Calculated properties

Formula & System & Functional & Remark & Result \\
\hline
hydroxylated rutile SnO2(110), with 4.7 terminal OH and 4.7 bridging OH per nm² & ordered monolayer of the aminosilane C10H17NSi (O-H* + R-SiMe2(NMe2) → O-SiMe2R* + HNMe2, R = phenyl), 2.33 molecules/nm², 1 per cell & rev-vdW-DF2 & sensitive to the slab's thickness & mean number of bonds to the surface 1 per molecule; bond length from the molecule's Si to the surface's O 1.69 Å \\
bare (10$\bar{1}$0) surface of GaN & ordered monolayer of the carboxylic acid C7H6O2 (R-COOH → RCOO* + H*, R = phenyl, H* on a surface anion), 2.43 molecules/nm², 2 per cell & rev-vdW-DF2 & - & mean number of bonds to the surface 2 per molecule; mean bond length from the molecule's O to the surface's Ga 1.99 Å \\